First-principles data

## c-boron nitride, vacancy–Si complex (Va_N–Si_B), charge +1, spin 1/2, about Cs symmetry, nucleus: B with 4 N at 1.56 to 1.57 Å, 2.49 Å from the atom with the most spin, mean of 2 alike
HSE06 hybrid DFT results
remark: in a test radical the isotropic part was over 25% off the all-electron value
isotropic ¹¹B hyperfine coupling constant: 8.32 MHz
¹¹B anisotropic hyperfine constant b (A∥ = a + 2b): 1.34 MHz